Computed values

formula  space group  system  theory  remark  electron band mass [m0]
MgGeTiSnO$_6$  R3  -  PBE  -  0.74
Ga$_2$Mg$_4$Ag$_2$Se$_3$S$_5$  P1  -  mBJ  -  0.29
In6Ga6P9SbAs2  Pm  -  LDA  -  0.05
SiSSe  P3m1  -  PBE+D3(BJ)  -  0.32
ordered Hf$_{0.75}$Zr$_{0.25}$S$_2$  P-3m1  isolated sheet, 1L  PBE+D3(BJ)  -  0.41
β-AlGaO3  C2/m  -  BLYP  -  0.32
Y4Sc2InGaN8  Cm  -  r2SCAN  -  0.34
YLaH$_6$O$_6$  P-6  -  LDA  -  0.55
Ga$_3$AlTe$_2$Se$_2$  Cm  -  LDA  -  0.11
ordered CaTe$_{0.75}$Se$_{0.25}$  Pm-3m  -  LDA  -  0.30
CdLi$_2$GeO$_4$  C222$_1$  -  revTPSS  -  0.39
GaMg$_2$AgSe$_2$S$_2$  Pmn2$_1$  -  mBJ  -  0.28
TaNb3N4  C2  -  AM05  doubtful  0.46
AlGaPSb  R3m  -  LDA  -  0.14
YTaCl8  P2, No. 3  -  LDA  -  2.29
SnZn$_2$Mg$_2$SiO$_8$  Imm2  -  PBEsol  -  0.28
Sn4Si3GeO16  Pmm2  -  PBE  -  0.24
Sn$_2$HfS$_5$Se  Cm  -  rev-vdW-DF2  -  0.57
ZrHf$_2$S$_6$  C2/m  -  LDA  doubtful  0.49
3R-MoS2  R3m  sheet, 1 layer  LDA  -  0.46
Li$_3$Cl$_2$I  I4/mmm  -  LDA  -  0.45
r-BN  R3m  -  vdW-DF2  -  0.55
ordered Sn$_{0.5}$Si$_{0.5}$O$_2$  C2  -  r2SCAN  -  0.61
BiSb$_3$Se$_2$Te$_4$  Cm  isolated sheet, 1L  PBEsol+D3(BJ)  -  0.09
Sn$_3$SSe$_5$  Cm  isolated sheet, 2 layers thick  LDA  doubtful  0.31
NbTaLi$_2$O$_6$  I4mm  -  PBE  doubtful  0.51
GaAl$_2$In$_2$As$_5$  C2  -  PBEsol  -  0.05
NbTaNa$_2$S$_6$  R3  -  PBEsol  doubtful  0.77
AlYLa$_2$O$_6$  P2$_1$  -  PBEsol  -  0.53
AlScLa$_2$O$_6$  Cm  -  MS2  -  0.64
Na3YIn2S6  C2/m  -  PBEsol  doubtful  0.57
ordered GeS$_{0.5}$Se$_{0.5}$  Pmc2$_1$  -  rev-vdW-DF2  -  0.24